Calculated properties

Formula & Space group & System & Functional & Remark & Result \\
\hline
Sn3Si6C & Imm2 & - & GGA-PBEsol & - & mean atomic volume 21.5 Å^3/atom \\
Al3PAsSb & C2221 & - & r2SCAN meta-GGA & - & theoretical direct band gap 1.537 eV \\
Ge5Sn3 & P-4m2 & - & GGA-PBEsol & - & electronic DOS in a window of about ±0.2 eV centered on the Fermi energy 0.118 states/eV per atom \\
Sr2ZrSnO6 & Pm & - & GGA-PBEsol & - & me* 0.52 m_e \\
Ga3PSb2 & I-4m2 & at 1 gigapascals & rMS-RPBEl & doubtful: the cell isn't fully relaxed & mean atomic volume 25.8 Å^3/atom \\
SnGe2O6 & Ima2 & - & MS0 & - & directionally averaged hole effective mass (harmonic mean) 3.620 m_e \\
Sr3Ag2Mg2P4 & P-3m1 & - & r2SCAN meta-GGA & - & bulk modulus B 61 GPa \\
Cd8S5Te3 & P3m1 & - & EV93 & - & me* 0.16 m_e \\